Computed values

GGA-PBE predicts that monoclinic HgZn₆O₇ in C2/m has an E_form of -1.1 eV per atom. SevenNet-l3i5 (machine-learned potential) predicts that trigonal HfNb₂N₃ in P3̄m1 has an E_form of -1.2 eV per atom. GGA-PBE predicts that Tm4Mn4Sn7 in I4/mmm has an E_form of -0.3 eV per atom. revTPSS gives YSc4N5 in R-3m (remark: doubtful: it includes the strain energy of another functional's geometry) an E_form of -1.9 eV per atom.